Calculated properties

Within PBEsol, Ba substituting for Sr in SrPd2Al in R-3m (1 in 8) is found to have an average DOS within approximately ±0.4 eV of the Fermi level of 0.445 states/eV per atom.

the CuNiYLa (110) surface in F4̄3m (film thickness 7.3 Å) was studied in r2SCAN, where its average DOS within approximately ±0.2 eV of the Fermi level equals 0.824 states/eV per atom.

HfSnS3Se in Imm2 was studied in PET-OMAD-S (machine-learned potential), where its V/N equals 23.5 Å³ per atom.

the AlNiNO (101) surface in P4/nmm (film thickness 6.3 Å) was studied in LDA, where its IP equals 4.58 eV.

HgCd₂SeTe₂ in P3m1 was studied in AK13, where its calculated largest gap near E_F equals 0.765 eV and its calculated HOMO-LUMO gap equals 0.765 eV.

Within HSE06, the (11-20) surface of BaMgBiH in P3m1 (7.2 Å film) is found to have an electron affinity (EA) of 2.58 eV.

Within LDA, a (001) film of InZn₂La (~8 Å thick, indexed on the ordered crystal's axes) is found to have a vacuum work function of 3.79 eV.

Mg5ZnO6 in Pmmm was studied in r2SCAN, where its cell length a equals 2.978 Å, its cell parameter along the b axis equals 4.207 Å and its unit-cell parameter c equals 8.931 Å.

Within PBEsol, the Nb₃N₂ (0001) surface in R3̄c (film thickness 10.3 Å) is found to have a surface formation energy of 2.79 J/m^2.

Mo₃TaSe₆Te₂ in Cm was studied in r2SCAN+rVV10, where its average DOS within approximately ±0.4 eV of the Fermi level equals 0.364 states/eV per atom.

Within rMS-RPBEl, neutral V(In) in InPd₃Mg₄ in P4/mmm (32-atom cell, μ_i = μ_i(pure element)) (remark: doubtful: it includes the strain energy of another functional's geometry) is found to have an E_f of 0.42 eV.

the rubidium aluminate (110) surface in I4̄2d (film thickness 11.9 Å) was studied in HSE06, where its IP equals 5.57 eV.

Within LDA, neutral Ga(Mg) (site 2 of 7) in SnGaMg₁₄ in Amm2 (32-atom supercell) is found to have an average DOS within approximately ±0.4 eV of the Fermi level of 0.360 states/eV per atom.

A Re-on-Sn substitution in alpha-tin monosulfide in Pnma, No. 62 (substituted fraction x = 1/16) was studied in r2SCAN, where its energy of substitution equals 3.55 eV.

Within LDA, neutral V(Ti) (site 3 of 3) in In₆Ti₅ in Immm (33-atom supercell) is found to have an average DOS within approximately ±0.4 eV of the Fermi level of 0.946 states/eV per atom.

Within HSE06, neutral V(Au) in Zn₄AuHf in P6/mmm (36-atom supercell) is found to have an average DOS within approximately ±0.4 eV of the Fermi level of 0.306 states/eV per atom.